Calculated properties

compound; symmetry; system; theory; remark; result
cubic InP; F-43m; N at the P position (NP), in its lowest form at each charge; DFT-HSE06; -; isotropic principal value of the elastic dipole (positive if it expands the crystal) (charge 0) -11.1 eV
B2 NiAl; Pm-3m; Sb on Ni's site; RPBE; not checked against measurements; isotropic principal value of the elastic dipole (positive if it expands the crystal) 16.0 eV
Nb; Im-3m; Pt on Nb's site; DFT-r2SCAN; the same calculation in PBEsol missed its lab check; isotropic principal value of the elastic dipole (positive if it expands the crystal) -5.1 eV
Ta; Im-3m; Re on Ta's site; DFT-r2SCAN; the same calculation in PBEsol missed its lab check; isotropic principal value of the elastic dipole (positive if it expands the crystal) -5.3 eV
fluorite-type NiSi2; -; B at the Si position (BSi); RPBE; not checked against measurements; isotropic principal value of the elastic dipole (positive if it expands the crystal) -7.6 eV
Si-I; -; Ta interstitial (Ta_i), in its lowest form at each charge; DD-r²SCAN; -; isotropic principal value of the elastic dipole (positive if it expands the crystal) (charge +2, Fermi level at the valence band top) 7.0 eV
B3 AlAs; -; Ge at the Al position (GeAl), in its lowest form at each charge; DFT-HSE06; not checked against measurements; isotropic principal value of the elastic dipole (positive if it expands the crystal) (charge +1, Fermi level at the valence band top) 0.0 eV
Mo; Im-3m; Mn on Mo's site next to a vacancy of Mo, in the lowest form on its migration path; RPBE; "a rival form or path lies close; a doubtful electronic state; the same calculation in PBEsol missed its lab check"; isotropic principal value of the elastic dipole (positive if it expands the crystal) -12.5 eV
osbornite (NTi); -; Sn at the Ti position (SnTi); DFT-PBEsol; not checked against measurements; isotropic principal value of the elastic dipole (positive if it expands the crystal) 13.1 eV
B2 AlRu; Pm-3m; Hf at the Ru position (HfRu); DFT-r2SCAN; not checked against measurements; isotropic principal value of the elastic dipole (positive if it expands the crystal) 13.4 eV
fcc Ir; Fm-3m; Mo on Ir's site; DFT-PBEsol; this method missed its lab check; isotropic principal value of the elastic dipole (positive if it expands the crystal) 2.0 eV
α-CaF2; -; Na at the Ca position (NaCa), in its lowest form at each charge; DD-r²SCAN; not checked against measurements; isotropic principal value of the elastic dipole (positive if it expands the crystal) (charge -1, Fermi level at the valence band top) 2.1 eV
zinc-blende SiGe; F-43m; interstitial vanadium (V, which isn't a vacancy), an ordered alloy, in its lowest form at each charge; DFT-r2SCAN; "the spin is unsure; not checked against measurements"; isotropic principal value of the elastic dipole (positive if it expands the crystal) (charge +1, Fermi level at the valence band top) 4.9 eV
face-centered cubic Al; -; F interstitial (F_i), in the lowest form on its migration path; DFT-PBEsol; this method missed its lab check; isotropic principal value of the elastic dipole (positive if it expands the crystal) 6.9 eV
diamond (C); -; Ir at a substitutional site (IrC), in its lowest form at each charge; DFT-r2SCAN; -; isotropic principal value of the elastic dipole (positive if it expands the crystal) (charge +1, Fermi level at the valence band top) 38.3 eV
zinc-blende GaP; -; N at the P position (NP), in its lowest form at each charge; DFT-HSE06; not checked against measurements; isotropic principal value of the elastic dipole (positive if it expands the crystal) (charge 0) -12.4 eV
cubic AsB; F-43m; Co at the B position (CoB), in its lowest form at each charge; DFT-r2SCAN; not checked against measurements; isotropic principal value of the elastic dipole (positive if it expands the crystal) (charge -1, Fermi level at the valence band top) 10.0 eV
alpha-Ge; -; Ge self-interstitial (Ge_i), in its lowest form at each charge; DD-r²SCAN; -; isotropic principal value of the elastic dipole (positive if it expands the crystal) (charge +2, Fermi level at the valence band top) 11.5 eV
zinc-blende ZnS; F-43m; N on S's site, in its lowest form at each charge; DFT-HSE06; not checked against measurements; isotropic principal value of the elastic dipole (positive if it expands the crystal) (charge -1, Fermi level at the valence band top) -9.3 eV
MgO; Fm-3m; Mn on Mg's site, in its lowest form at each charge; DD-r²SCAN; "the supercell may bias an open shell's anisotropy; not checked against measurements"; isotropic principal value of the elastic dipole (positive if it expands the crystal) (charge 0) 4.4 eV
fcc Cu; -; Nb at a substitutional site (NbCu); DFT-PBEsol; this method missed its lab check; isotropic principal value of the elastic dipole (positive if it expands the crystal) 8.1 eV
fluorite-type CoSi2; -; Mg at the Co position (MgCo); DFT-PBEsol; not checked against measurements; isotropic principal value of the elastic dipole (positive if it expands the crystal) 17.8 eV
Au; Fm-3m; Pd at a substitutional site (PdAu); DFT-r2SCAN; the same calculation in PBEsol missed its lab check; isotropic principal value of the elastic dipole (positive if it expands the crystal) -2.7 eV
B1 NZr; -; Ru at the Zr position (RuZr); RPBE; not checked against measurements; isotropic principal value of the elastic dipole (positive if it expands the crystal) -5.5 eV